First-principles data

At the r2SCAN+U level, Co3MnO4 (space group Cmmm) shows a volume of 10.0 Å³ per atom. At the r2SCAN+rVV10 level, LuHf2Ru3Si3 (space group Amm2) shows a volume of 15.7 Å³ per atom. According to DFT (r2SCAN), Lu4SeS4 (space group I4/m) has a volume of 21.9 Å³ per atom. According to DFT (r2SCAN), KLaSn (space group P4/nmm) has a volume of 45.2 Å³ per atom. At the DFT (r2SCAN) level, RbBaZrNbO6 (space group F-43m) shows a volume of 14.1 Å³ per atom. At the DFT (r2SCAN) level, NaNbMoO6 (space group P1) shows a volume of 12.9 Å³ per atom. According to DFT (PBEsol), PdTl (space group P6/mmm) has a volume of 21.1 Å³ per atom. At the DFT (r2SCAN) level, Ag2PbSeI2 (space group R3m) shows a volume of 32.6 Å³ per atom. According to DFT (r2SCAN), InNbO3 (space group R3m) has a volume of 13.7 Å³ per atom. At the DFT (r2SCAN) level, KMnInAs2 (space group P3m1) shows a volume of 26.6 Å³ per atom. At the DFT (r2SCAN) level, NaAu(CN)2 (space group R-3m) shows a volume of 16.8 Å³ per atom. At the DFT (r2SCAN) level, SrAu2Hg (space group Fm-3m) shows a volume of 24.0 Å³ per atom. At the DFT (r2SCAN) level, Si2N2Te (space group Cmc21) shows a volume of 16.3 Å³ per atom. According to DFT (r2SCAN), TiVB4 (space group Immm) has a volume of 8.1 Å³ per atom. At the r2SCAN+D4 level, Al2(CN2)I4 (space group C2/m) shows a volume of 33.7 Å³ per atom. At the DFT (r2SCAN) level, La2Y2OsBr4 (space group C2/c) shows a volume of 31.4 Å³ per atom.